First-principles data

a-InGaZnO₄ (low density, 5.53 g/cc), O atom (bonded to 1 In, 1 Ga and 2 Zn; 2.87 Å from the defect) at interstitial H (charge +1; as a hydroxyl; nearest metals In at 2.5 Å, Zn at 2.6 Å, Zn at 2.8 Å, Ga at 2.9 Å and Zn at 3.2 Å) | r2SCAN (remark: not checked against measurements; a learned potential made the glass; without the cell's charged background, about 0.2 eV higher per unit of positive charge; with the core hole its sign may differ) | ΔEB(O 1s, initial state) with respect to the pristine-film O average -0.09 eV | initial-state ΔBE(O 1s) vs. the same atom without the defect -0.10 eV
amorphous Ga₂O₃, O atom (of a hydroxyl; neighbours Ga at 1.85 Å (which has 4 O), Ga at 1.94 Å (5 O); H at 1.008 Å; 1.01 Å from the defect) at interstitial H (charge +1; as a hydroxyl; nearest metals Ga at 2.2 Å, Ga at 2.3 Å, Ga at 2.6 Å, Ga at 2.9 Å and Ga at 2.9 Å) | r2SCAN (remark: not checked against measurements; a learned potential made the glass; includes a lasting rearrangement of the glass; without the cell's charged background, about 0.2 eV higher per unit of positive charge; with the core hole its sign may differ) | ΔEB(O 1s, initial state) with respect to the pristine-film O average 0.18 eV | initial-state ΔBE(O 1s) vs. the same atom without the defect 0.27 eV